First-principles data

r²SCAN+rVV10 gives the reaction Zn-O + H2 → Zn-H + H-O of one molecule with one Zn-O bond in vitreous Zn2SiO4 (at one 2.01 Å bond picked for a low product, with the attacked Zn bonded to 5 O, and the leaving O to 1 Si and 2 Zn at angles of 95° and 140° to the bond, at the transition state) (remark: a learned potential made the glass; other bonds change too; reducing the cations instead may be far more favourable) a net Bader charge of the zinc atom under attack of 1.27 e, a QTAIM charge of the leaving O atom of -1.44 e, a QTAIM charge of the molecule's attacking H atom of -0.33 e and a QTAIM charge of the transferred H atom of 0.39 e.